Simulation summary

KLaNb₂O₆ (space group P4/mmm) was studied in SevenNet-l3i5 (machine-learned potential), where its heat of formation equals -2.67 eV atom⁻¹.

Within rev-vdW-DF2, ReSnS₂Se₂ (space group P3m1) is found to have a heat of formation of -0.21 eV atom⁻¹.